Task: estimate the hybrid DFT (HSE06) result for a substitutional Au impurity at the Al site (Au_Al) in wurtzite AlN (P63mc, No. 186) (charge +1, spin 3/2, about C3v symmetry, nucleus: N with 3 Al at 1.89 to 1.91 Å and 1 Au at 2.11 Å, 2.11 Å from the atom with the most spin, mean of 3 alike).
Answer: isotropic hyperfine parameter A_iso of ¹⁴N 5.69 MHz, ¹⁴N anisotropic hyperfine constant b (A∥ = a + 2b) 6.19 MHz, ¹⁴N nuclear quadrupole coupling constant 4.33 MHz, asymmetry of the EFG tensor 0.02, atomic spin population (Voronoi partitioning) 0.462 electrons and N_s↑ − N_s↓ in the atom's PAW sphere 0.012 electrons

Q: What does hybrid DFT (HSE06) give for the C–vacancy complex (C_N–V_N) in c-BN (charge +1, spin 1/2, about Cs symmetry, nucleus: N with 4 B at 1.56 to 1.57 Å, 6.64 Å from the atom with the most spin)?
A: The isotropic hyperfine parameter A_iso of ¹⁴N is 1.93 MHz, the ¹⁴N anisotropic hyperfine constant b (A∥ = a + 2b) is 0.31 MHz, the ¹⁴N nuclear quadrupole coupling constant is -0.07 MHz, the atomic spin population (Voronoi partitioning) is 0.005 electrons, the N_s↑ − N_s↓ in the atom's PAW sphere is 0.001 electrons and the atomic p spin population ρ_p (PAW sphere) is 0.003 electrons.

Q: What does r2SCAN on HSE06 geometries give for Cd on Ga's site next to Si on Ga's site in wurtzite GaN (P63mc) (charge +1, spin 1/2, about C1 symmetry, nucleus: N with 3 Ga at 1.95 Å and 1 Cd at 2.27 Å, with the most spin) (remark: in a test radical the isotropic part was over 25% off the all-electron value)?
A: The isotropic hyperfine parameter A_iso of ¹⁴N is 26.6 MHz and the ¹⁴N anisotropic hyperfine constant b (A∥ = a + 2b) is 19.4 MHz.